{"compound": "Cd3TeSe2", "space_group": "P3m1, #156", "system": "(01-18)-oriented surface", "method": "r2SCAN+rVV10", "surface energy [J/m2]": 0.42}
{"compound": "Mg11BeSnSi11As24", "space_group": "P1, #1", "system": "(100)-oriented surface", "method": "DFT (r2SCAN)", "surface energy [J/m2]": 0.87}
{"compound": "Al3VN4", "space_group": "P63/mmc", "system": "(10-12) surface", "method": "DFT (r2SCAN)", "surface energy [J/m2]": 2.43}
{"compound": "Yb2Pa2O7", "space_group": "Fd-3m, #227", "system": "(331)-oriented surface", "method": "DFT (r2SCAN)", "surface energy [J/m2]": 1.00}